DFT results

Crystal & Symmetry & Theory & Result \\
\hline
hexagonal Co3FeZr2 & P6_3/mmc, #194 & DFT (r2SCAN) & resistivity times mean free path along worst axis 29.8 ×10⁻¹⁶ Ω m² \\
orthorhombic ordered Ga0.75Al0.25 & Cmmm, #65 & DFT (r2SCAN) & resistivity times mean free path along worst axis 6.11 ×10⁻¹⁶ Ω m² \\
tetragonal Bi3Sc4Ca2O2 & I4/mmm, #139 & DFT (r2SCAN) & resistivity times mean free path along worst axis 516 ×10⁻¹⁶ Ω m² \\
monoclinic RhMg2Si2 & C2/m, #12 & DFT (r2SCAN) & resistivity times mean free path along worst axis 31.4 ×10⁻¹⁶ Ω m² \\
orthorhombic Y2CaS3 & Immm, #71 & DFT (r2SCAN) & resistivity times mean free path along worst axis 20.5 ×10⁻¹⁶ Ω m² \\
rhombohedral Al2Mg15La2 & R-3m, #166 & DFT (r2SCAN) & resistivity times mean free path along worst axis 34.7 ×10⁻¹⁶ Ω m² \\
Sr2Au2Al & C2/m & DFT (r2SCAN) & resistivity times mean free path along worst axis 37.9 ×10⁻¹⁶ Ω m² \\
monoclinic CuPtPdLa2 & P2_1/m, #11 & DFT (r2SCAN) & resistivity times mean free path along worst axis 26.7 ×10⁻¹⁶ Ω m² \\
Y6Pt2Te3S & C2/m & r2SCAN+rVV10 & resistivity times mean free path along worst axis 47.0 ×10⁻¹⁶ Ω m² \\
orthorhombic Rh6Y5La & Immm, #71 & DFT (r2SCAN) & resistivity times mean free path along worst axis 20.7 ×10⁻¹⁶ Ω m² \\
tetragonal PtCoV2 & P4/mmm, #123 & DFT (r2SCAN) & resistivity times mean free path along worst axis 14.5 ×10⁻¹⁶ Ω m² \\
Sc3RuGa2 & P4/mmm & DFT (r2SCAN) & resistivity times mean free path along worst axis 18.7 ×10⁻¹⁶ Ω m² \\
InGa3 & P63/mmc & DFT (r2SCAN) & resistivity times mean free path along worst axis 8.04 ×10⁻¹⁶ Ω m² \\
orthorhombic Au4Pd3Ca2 & Fmmm, #69 & DFT (r2SCAN) & resistivity times mean free path along worst axis 21.4 ×10⁻¹⁶ Ω m² \\
orthorhombic TiNiBaS3 & Cmcm, #63 & DFT (r2SCAN) & resistivity times mean free path along worst axis 691 ×10⁻¹⁶ Ω m²; spin polarisation of current 24 % \\
hexagonal PdZrMg & P-62m, #189 & DFT (r2SCAN) & resistivity times mean free path along worst axis 22.3 ×10⁻¹⁶ Ω m² \\